Calculated properties

clean RuAl(110) surface, surface Ru atom (bonded to 6 Al and 4 Ru, and to Si of the adsorbate; 0.1 Å above the adsorbate-free surface's top heavy atom; one of 2 alike) beside intact adsorbed SiH2, θ = 1.00 nm⁻² by RPBE ΔSCF on r²SCAN+rVV10 geometries (remark: its lab check passed, but had no case like this; at best metastable, as a reacted form is lower) -> Ru 3d5/2 BE shift from the substrate signal 0.11 eV